First-principles data

hydroxylated α-Al₂O₃(0001) (15.3 bridging OH/nm²), F atom (in F4HMoO; bonded to Mo) of the adsorbed product of the step O-MoF5* + H2O → O-MoF4(OH)* + HF (earlier: MoF6 binds at O-H and loses F as HF), coverage 0.73 × 10¹⁴ cm⁻² | PBEsol ΔSCF on r2SCAN+rVV10 geometries (remark: not checked against measurements; the product may have lower forms; less sure, as electrons probably drifted into a level that the hole pulls down) | core-level F 1s binding-energy shift (relative to F bonded to Mo in gaseous MoF6): -4.36 eV